First-principles data

Task: estimate the r2SCAN+rVV10 result for ZrTe3 (P21/m) (remark: doubtful: it includes the strain energy of another functional's geometry).
Answer: formation energy -0.8 eV/atom